{"formula": "amorphous InGaZnO4 (cooled at 270 K/ps)", "case": "Ga atom (bonded to 4 O; 3.95 Å from the defect) at interstitial H (charge -1; as H on metal; nearest metals Ga at 1.7 Å, Ga at 1.8 Å, Ga at 2.5 Å, In at 2.8 Å and Ga at 3.2 Å)", "xc": "r2SCAN", "remark": "such values missed their lab check; a learned potential made the glass; usually not the lowest form at this charge; includes a lasting rearrangement of the glass", "⁷¹Ga NMR quadrupolar coupling parameter C_Q [MHz]": 21.0, "electric-field-gradient (EFG) asymmetry η": 0.65}
{"formula": "alpha-quartz SiO2", "case": "Fe_i defect, spin state with total moment 4 μB for defect charge +2 and 3 μB for defect charge +1", "xc": "r2SCAN", "remark": "the carrier changes its orbital on the way; a real capture probably passes through an excited state; one vibration describes it poorly; such barriers missed their lab check, and real ones can be far lower", "nonradiative electron capture barrier in the Marcus approximation, charge state +2 before capture [eV]": 1.88, "Marcus barrier height for hole trapping at the defect with charge +1 [eV]": 0.50}
{"formula": "diamond cubic Si", "sg": "Fd-3m", "case": "Zn_Si–C_Si complex, spin state with total moment 1 μB for defect charge -1 and 0 μB for defect charge -2", "xc": "HISS", "remark": "this method missed its lab check", "(-1/-2) double acceptor level above the valence band [eV]": 0.86, "(-1/-2) double acceptor level below the conduction band [eV]": 0.56}
{"formula": "amorphous HfO2 film surface with an areal OH density of 6.7/nm²", "case": "reaction MoCl5 → MoCl4* + Cl* at a full inhibitor layer of bis(dimethylamino)dimethylsilane (bound by SiMe2(NMe2)2 + H* → SiC4H12N* + C2H7N; 1.7 per nm²), 1.19 nm² surface unit cell", "xc": "r²SCAN+rVV10", "remark": "not checked against measurements; a higher saddle may lie on the way; an unconfirmed saddle; one patch of a glass that a learned potential made", "TS energy relative to separated reactants [eV]": -0.48, "energy barrier with respect to the adsorbed state [eV]": 0.31, "E_TS(inhibited) − E_TS(uninhibited), each at its best site [eV]": 2.09}
{"formula": "NH3 adsorbed on Mo(110) already carrying 2.7 N(CH3)2 adsorbates per square nanometre", "case": "1.12 nm² surface supercell", "xc": "rev-vdW-DF2", "net Bader charge of the adsorbate [e]": 0.03, "Δφ on adsorption [eV]": -0.36, "wavenumber of the stiffest harmonic adsorbate mode [cm-1]": 3428}
{"formula": "Ru(0001)-(2×2) with 0.25 ML of O in hcp sites", "case": "S atom (in F3S, which has no bond to the surface; bonded to 3 F) of reacted SF6 (split into F3S (with no bond to the surface) and 3 × F (on Ru)), adsorbate coverage of 0.99 per nm²", "xc": "r²SCAN+rVV10", "remark": "other products may be lower", "shortest S–F bond length [Å]": 1.55, "distance from S to its farthest bonded F neighbor [Å]": 1.58, "vertical distance above the highest heavy atom of the adsorbate-free surface [Å]": 2.1}
{"formula": "Au_3 on TiN(111) with the next N plane completely substituted by O", "xc": "r²SCAN+rVV10", "remark": "an idealized termination; this method missed its lab check; reactions weren't searched for, so a lower one may exist", "ΔE (surface-bond-breaking vs lowest-energy intact configuration) [eV]": -0.33}
{"formula": "amorphous In-Ga-Zn oxide (In:Ga:Zn = 1:3:2)", "case": "O atom (of a hydroxyl; neighbours Zn at 1.98 Å (which has 4 O), Ga at 2.08 Å (5 O), In at 2.21 Å (5 O); H at 1.016 Å; 1.02 Å from the defect) at interstitial H (charge -1; as a hydroxyl; nearest metals Zn at 2.2 Å, Ga at 2.5 Å, Ga at 2.7 Å, In at 2.8 Å and Ga at 3.0 Å)", "xc": "r²SCAN ΔSCF", "remark": "a learned potential made the glass; it may ionize in a larger cell; metals trap two of the electrons, and in HSE06 such forms are almost never as stable as charge +1; includes a lasting rearrangement of the glass; without the cell's charged background, about 0.2 eV higher per unit of positive charge", "core-electron binding energy shift ΔCEBE of O 1s from the O mean in the defect-free film [eV]": 0.45}
{"formula": "O2 as a molecular interstitial in an amorphous oxide with cation composition In:Zn = 1:2", "case": "at a site beside a void where it rests at charge 0 as a triplet O2 molecule, with O bonded to no metal, and O bonded to Zn at 2.34 Å, Zn at 2.44 Å", "xc": "r2SCAN", "remark": "a learned potential made the glass; not checked against measurements, and a related check on crystals missed; one site in one model; includes a lasting rearrangement of the glass", "(0/-1) acceptor level below the conduction band [eV]": 0.22}
{"formula": "β-Si3N4(0001) with 6.0 NH2 and 6.0 NH per nm²", "case": "reaction N-H* + Ta(NtBu)(NEt2)3 → N-Ta(NtBu)(NEt2)2* + HNEt2 (first ligand exchange), 1.50 nm² cell", "xc": "rev-vdW-DF2//r²SCAN+rVV10", "remark": "r2SCAN+rVV10 missed its lab check on barriers", "activation energy with respect to the adsorbed reactant [eV]": 1.45, "transition state energy with respect to the isolated reactants [eV]": 0.63, "backward barrier from the adsorbed products [eV]": 0.50}
{"formula": "Cu(110) slab, initially bare, with Cl surface coverage of 16.7 atoms per square nanometre", "case": "removal of one surface atom as Cu(g), surface unit cell of 0.72 nm²", "xc": "r²SCAN+rVV10", "remark": "not checked against measurements; a rebuilt layer, which a real surface needn't reach; an upper bound", "removal energy at the easiest site found, with any ligands taken from the surface [eV]": 4.06}